First-principles data

Crystal  Symmetry  Functional  Remark  ΔH_mix relative to PbS (Fm-3m) and PbSe (Fm-3m) [meV atom⁻¹]
tetragonal ordered PbSe0.5S0.5  P4/mmm, #123  hybrid DFT (HSE06)  doubtful: it includes the strain energy of another functional's geometry  11.70